[detailed balance with unit sticking on optB88-vdW//rev-vdW-DF2] CO2 adsorbed on Si-terminated PtSi(011) (axes b < a < c) (remark: the same calculation in rev-vdW-DF2 missed its lab check on binding energies): log10 of the desorption rate constant in s⁻¹ (200 °C) = 10.7, log10 of the desorption rate constant in s⁻¹ (300 °C) = 11.6, log10 of the desorption rate constant in s⁻¹ (400 °C) = 12.2
[detailed balance with unit sticking on r²SCAN+rVV10//rev-vdW-DF2] N(CH3)3 on Mo(110) (remark: the same calculation in rev-vdW-DF2 missed its lab check on binding energies): log10 of the desorption rate constant in s⁻¹ (200 °C) = 3.1, log10 of the desorption rate constant in s⁻¹ (300 °C) = 5.4, log10 of the desorption rate constant in s⁻¹ (400 °C) = 7.0
[detailed balance with unit sticking on r²SCAN+rVV10//rev-vdW-DF2] TiF3 adsorbate on γ-phase TiAl(110) with Al termination (remark: the same calculation in rev-vdW-DF2 missed its lab check on binding energies; the energy of spin polarization is rev-vdW-DF2's; the slab's lower magnetic state isn't used): log10 of the desorption rate constant in s⁻¹ (200 °C) = -11.4, log10 of the desorption rate constant in s⁻¹ (300 °C) = -6.3, log10 of the desorption rate constant in s⁻¹ (400 °C) = -2.7
[detailed balance with unit sticking on r²SCAN+rVV10//rev-vdW-DF2] H2O adsorbed on the silicon-terminated (021) face of the C49 polymorph of TiSi2 (a axis shortest, b axis longest) (remark: the same calculation in rev-vdW-DF2 missed its lab check on binding energies): log10 of the desorption rate constant in s⁻¹ (200 °C) = 11.0, log10 of the desorption rate constant in s⁻¹ (300 °C) = 11.7, log10 of the desorption rate constant in s⁻¹ (400 °C) = 12.1